rev-vdW-DF2 predicts that an ordered monolayer of the phosphonic acid C12H27O3P (R-PO(OH)2 → RPO3H* + ½ H2, R = dodecyl) on bare WC(0001), ending in W (molecular coverage 3.9 nm⁻², 2 per periodic cell) (remark: this kind of calculation missed its lab check; such tilts were far too large) has an avg. tail tilt vs. surface normal of 45.5 °.

DFT (r2SCAN) predicts that an In atom (with a share of the trapped electrons; neighbours O at 2.09, 2.10, 2.12 and 2.22 Å; nearest metal In at 2.90 Å; 1.9 Å from the defect) at an O vacancy (charge 0; the missing O was bonded to 4 In; nearest metals In at 1.9 Å, In at 1.9 Å, In at 2.3 Å, In at 2.4 Å and In at 3.8 Å) in amorphous oxide of In and Zn in the atomic ratio 5:1 (remark: not checked against measurements; a learned potential made the glass; it may ionize in a larger cell; with the core hole its sign may differ) has an initial-state contribution to the In 1s binding energy shift from the average over In atoms in the defect-free film of 0.25 eV and an initial-state chemical shift of the In 1s XPS binding energy from the same atom's defect-free value of 0.47 eV.

hybrid DFT (HSE06) predicts that H interstitial near the amorphous HfO2/amorphous Al2O3 interface (depth of 5.8 Å in amorphous HfO2 from interface 1, 1 O neighbor(s) in charge state +1, 3 Hf neighbor(s) in charge state -1) (remark: one site in one model) has a net spin moment of the cell at charge +1 of 0.00 μB, a minimum bond length at the H atom (H–O bond), charge state +1 of 0.999 Å and a q_IAO(H), charge state +1 of 0.36 e.

rev-vdW-DF2 gives the reaction HCOOH* → HCOO* + H* on Ru(0001) precovered with 1.3 dmbd per nm² (1.59 nm² cell, dmbd: 2,3-dimethylbutadiene) (remark: this method missed its lab check on clean surfaces' barriers; the clean surface's cell may differ in width) a ΔΔE_TS (covered − clean, each vs. gas phase) of -0.08 eV.

hybrid DFT (HSE06) predicts that Ni_{Al} in aluminium nitride (AlN) (charge +1, spin 1, about C3v symmetry, nucleus: N with 4 Al at 1.89 to 1.90 Å, 4.76 Å from the atom with the most spin, mean of 3 alike) (remark: may be spin-contaminated) has an isotropic ¹⁴N hfcc of -0.26 MHz, a nitrogen-14 anisotropic hyperfine parameter (A∥ − a)/2 of -0.63 MHz, a CQ(¹⁴N) of 0.44 MHz, an electric field gradient asymmetry parameter of 0.01, a spin density integrated over the atom's Voronoi cell of -0.024 electrons and a s-projected spin magnetization within the atom's PAW sphere of -0.001 electrons.

HSE06 + one-dimensional multiphonon theory predicts that S on C's site next to a vacancy of Si in 4H-SiC (space group P63mc) (on the hexagonal site of C and the quasi-cubic site of Si, net spin 1 μB at charge -1 and 0 μB at charge -2) (remark: the carrier changes its orbital on the way; such values missed their lab check badly, and real capture can be far faster) has a σn(T = 300 K) for direct multiphonon capture of an electron at a defect of charge -1 of 6e-19 cm², a σn(T = 150 K) for direct multiphonon capture of an electron at a defect of charge -1 of 1.3e-19 cm², a σn(T = 450 K) for direct multiphonon capture of an electron at a defect of charge -1 of 1.5e-18 cm², an electron capture coefficient Cn at 300 K by direct multiphonon capture, initial charge state -1 of 1.2e-11 cm³/s and a thermal activation energy of σn near 300 K, electron capture at q = -1 of 0.06 eV.

DFT (r2SCAN) predicts that a Zn atom (bonded to 4 O; to 5 O without the defect; 2.14 Å from the defect) at an O vacancy (charge 0; the missing O was bonded to 1 Ga and 2 Zn; nearest metals Ga at 1.5 Å, Zn at 1.8 Å, Zn at 2.1 Å, Ga at 2.8 Å and Ga at 3.3 Å) in amorphous oxide of Ga and Zn in the atomic ratio 1:1 (remark: not checked against measurements; a learned potential made the glass; with the core hole its sign may differ) has an initial-state contribution to the Zn 1s binding energy shift from the average over Zn atoms in the defect-free film of 0.54 eV and an initial-state chemical shift of the Zn 1s XPS binding energy from the same atom's defect-free value of 0.51 eV.

HSE06 (relaxed in HSE06) predicts that F interstitial in 3:1:2 (In:Ga:Zn) amorphous In-Ga-Zn oxide (remark: a learned potential made the glass; not checked against measurements; a lower hop is often missed; one hop doesn't show how mobile it is) has a σ_site of the lowest single-jump barrier for F migration, charge -1 of 0.46 eV.